{"compound": "LuScHfC2", "space_group": "Imm2", "method": "GGA-PBEsol", "average DOS within approximately ±0.4 eV of the Fermi level [states/eV per atom]": 0.449, "highest Gamma-point phonon wavenumber of the calculated cell [cm-1]": 617.3, "mixing energy relative to Sc2HfC2 and Lu2HfC2 in the Immm structure [meV/atom]": 9.733}
{"compound": "MgCuPtZn3", "space_group": "Amm2", "method": "HSEsol", "average DOS within approximately ±0.4 eV of the Fermi level [states/eV per atom]": 0.305, "mixing energy relative to MgPt2Zn3 and MgCu2Zn3 in the P6/mmm structure [meV/atom]": -27.53}
{"compound": "Ca2AgAuCu2Si4", "space_group": "C222", "method": "r²SCAN", "average DOS within approximately ±0.4 eV of the Fermi level [states/eV per atom]": 0.300, "highest Gamma-point phonon wavenumber of the calculated cell [cm-1]": 436.2, "mixing energy relative to CaAgCuSi2 and CaAuCuSi2 in the I-4m2 structure [meV/atom]": -0.222}
{"compound": "TiRu", "space_group": "Cmmm", "method": "r²SCAN+rVV10", "average DOS within approximately ±0.4 eV of the Fermi level [states/eV per atom]": 0.789}
{"compound": "LaHgHfAs3", "space_group": "P21/m", "method": "r²SCAN+D3(BJ)", "average DOS within approximately ±0.4 eV of the Fermi level [states/eV per atom]": 0.234}
{"compound": "Hf3SnSe5Te3", "space_group": "P3m1", "method": "r²SCAN+rVV10", "average DOS within approximately ±0.4 eV of the Fermi level [states/eV per atom]": 0.192}
{"compound": "BaAgS2", "space_group": "P4/mmm", "method": "r²SCAN", "average DOS within approximately ±0.4 eV of the Fermi level [states/eV per atom]": 0.352, "highest Gamma-point phonon wavenumber of the calculated cell [cm-1]": 293.6}
{"compound": "TiSi5Mo2Ru4", "space_group": "I4/mmm", "method": "HSE", "average DOS within approximately ±0.4 eV of the Fermi level [states/eV per atom]": 0.394}
{"compound": "Zn3CdAs8", "space_group": "P-3m1", "method": "HSE", "remark": "doubtful", "average DOS within approximately ±0.4 eV of the Fermi level [states/eV per atom]": 0.335}
{"compound": "SrEuAu2P2", "space_group": "Imm2", "method": "r²SCAN", "average DOS within approximately ±0.4 eV of the Fermi level [states/eV per atom]": 1.084, "spin polarization around the Fermi energy [%]": 91.39, "maximum site-projected spin moment [μB]": 6.523}
{"compound": "Ti2Co3NiAl6", "space_group": "I4mm", "method": "WC", "average DOS within approximately ±0.4 eV of the Fermi level [states/eV per atom]": 0.639}
{"compound": "Ce2Mn2SiGe", "space_group": "P4mm", "method": "HSEsol", "average DOS within approximately ±0.4 eV of the Fermi level [states/eV per atom]": 0.722, "mixing energy relative to CeMnSi and CeMnGe in the P4/nmm structure [meV/atom]": 2.875}
{"compound": "Ca4Co2NiPtN4", "space_group": "Fmmm", "method": "DFT-LDA", "average DOS within approximately ±0.4 eV of the Fermi level [states/eV per atom]": 0.575}
{"compound": "TaV", "space_group": "P4/nmm", "system": "superlattice with a 2 + 2 repeat", "method": "r²SCAN", "average DOS within approximately ±0.4 eV of the Fermi level [states/eV per atom]": 1.404, "polarization-averaged intraband plasma energy [eV]": 6.966, "intraband plasma energy for polarisation parallel to the basal plane [eV]": 7.231, "c-axis Drude plasma frequency [eV]": 6.404, "⟨ρλ⟩ (orientational average) [10⁻¹⁶ Ω m²]": 4.671, "basal-plane ρλ [10⁻¹⁶ Ω m²]": 4.339}
{"compound": "Nb9Fe2Ru", "space_group": "C2/m", "system": "+2% (001) biaxial strain", "method": "LDA (VWN)", "average DOS within approximately ±0.4 eV of the Fermi level [states/eV per atom]": 0.863}
{"compound": "Mg3Cd2", "space_group": "C2/m", "method": "r²SCAN", "average DOS within approximately ±0.4 eV of the Fermi level [states/eV per atom]": 0.303, "highest Gamma-point phonon wavenumber of the calculated cell [cm-1]": 283.7}
{"compound": "Zn3Ge3P3Sb2As", "space_group": "Cm", "method": "GGA-PBEsol", "average DOS within approximately ±0.4 eV of the Fermi level [states/eV per atom]": 0.081, "highest Gamma-point phonon wavenumber of the calculated cell [cm-1]": 360.6, "mixing energy relative to ZnGePAs and ZnGePSb in the R3m structure [meV/atom]": -0.231}
{"compound": "Ni6SnPb", "space_group": "Cmmm", "method": "GGA-PBEsol", "average DOS within approximately ±0.4 eV of the Fermi level [states/eV per atom]": 0.958, "isotropic shear modulus μ (Hill approximation) [GPa]": 59.81, "aggregate Young's modulus Y (VRH) [GPa]": 161.5, "highest Gamma-point phonon wavenumber of the calculated cell [cm-1]": 260.6, "mixing energy relative to Ni3Sn and Ni3Pb in the I4/mmm structure [meV/atom]": 2.524, "ν_VRH": 0.350}
{"compound": "Ni3Au3Pd2", "space_group": "C222", "method": "HISS", "average DOS within approximately ±0.4 eV of the Fermi level [states/eV per atom]": 0.219, "spin polarization around the Fermi energy [%]": -2.55, "maximum site-projected spin moment [μB]": 1.020}
{"compound": "Ba6SrCa2Zn3", "space_group": "Cmm2", "system": "-1.5% biaxial strain in the (001) plane", "method": "r²SCAN+rVV10", "average DOS within approximately ±0.4 eV of the Fermi level [states/eV per atom]": 1.096, "E_strained − E_unstrained [meV/atom]": 1.701, "average in-plane stress (tensile positive) [GPa]": -0.498}
{"compound": "CdAu2Ag6Zn3", "space_group": "C2/m", "method": "SOGGA", "average DOS within approximately ±0.4 eV of the Fermi level [states/eV per atom]": 0.271}
{"compound": "Ca3LaAl8", "space_group": "P3m1", "method": "GGA-PBEsol", "average DOS within approximately ±0.4 eV of the Fermi level [states/eV per atom]": 0.524}
{"compound": "CrHfAs2", "space_group": "P-3m1", "system": "+2% (0001) biaxial strain", "method": "SCAN", "average DOS within approximately ±0.4 eV of the Fermi level [states/eV per atom]": 0.446, "maximum site-projected spin moment [μB]": 3.264}
{"compound": "Pt2TeSSe2", "space_group": "C2/m", "method": "HSE06+D3(BJ)", "remark": "doubtful: it relaxed to a cell whose proportions differ from the given one's by over 8%", "average DOS within approximately ±0.4 eV of the Fermi level [states/eV per atom]": 0.201, "mixing energy relative to PtSSe and PtTeSe in the P2/m structure [meV/atom]": 37.16}
{"compound": "B1 TiC", "method": "HSE", "average DOS within approximately ±0.4 eV of the Fermi level [states/eV per atom]": 0.082}
{"compound": "La5Au", "space_group": "P4/mmm", "method": "r²SCAN+rVV10+SOC", "average DOS within approximately ±0.4 eV of the Fermi level [states/eV per atom]": 1.292}
{"compound": "AuIn2", "space_group": "Fm-3m", "method": "DFT-LDA", "average DOS within approximately ±0.4 eV of the Fermi level [states/eV per atom]": 0.321}
{"compound": "rock-salt InAs", "method": "GGA-PBEsol", "average DOS within approximately ±0.4 eV of the Fermi level [states/eV per atom]": 0.494}
{"compound": "Zr3ScIn2Al2", "space_group": "I4mm", "method": "r²SCAN", "average DOS within approximately ±0.4 eV of the Fermi level [states/eV per atom]": 0.697, "highest Gamma-point phonon wavenumber of the calculated cell [cm-1]": 316.2, "mixing energy relative to Zr2InAl and Sc2InAl in the P4/mmm structure [meV/atom]": 12.50}
{"compound": "Re4S5Se3", "space_group": "Cm", "method": "optB88-vdW", "remark": "doubtful: the cells may differ in a second way, such as a distortion that only some of them made, so their differences needn't come from the stated change", "average DOS within approximately ±0.4 eV of the Fermi level [states/eV per atom]": 0.304}
{"compound": "MnTe5", "space_group": "P2/m", "method": "MS1", "average DOS within approximately ±0.4 eV of the Fermi level [states/eV per atom]": 0.294, "maximum site-projected spin moment [μB]": 4.063}
{"compound": "Hf2TaV3N6", "space_group": "R32", "system": "on the lattice of Hf2TaNb3N6", "method": "r²SCAN+SOC", "average DOS within approximately ±0.4 eV of the Fermi level [states/eV per atom]": 0.475}